DFT results

When an In atom (bonded to 5 O at 2.06 to 2.31 Å) in a-InGaZnO4 (cooling rate 270 K/ps) (quenched sample no. 7, free of defects) is calculated with r2SCAN meta-GGA (remark: such values missed their lab check, which had only other elements; a learned potential made the glass), the C_Q(¹¹⁵In) is -211 MHz and the asymmetry parameter of the nuclear quadrupole interaction is 0.61.